DFT results

Formula & System & Theory & Remark & Smallest-magnitude principal value of the ⁹¹Zr hyperfine tensor [MHz] & Zirconium-91 principal hyperfine coupling (intermediate in magnitude) [MHz] & ⁹¹Zr principal hyperfine coupling constant of largest magnitude [MHz] \\
\hline
m-zirconium oxide & point defect O$_\text{i}$, charge +1, spin 1/2, about C1 symmetry, nucleus: Zr with 8 O at 2.10 to 2.30 Å, 2.19 Å from the atom with the most spin & HSE06 & this charge is never the stable one; the isotropic part is numerically unsure by about 3 MHz; the isotropic part lacks core polarization & 8.63 & 9.27 & 9.66 \\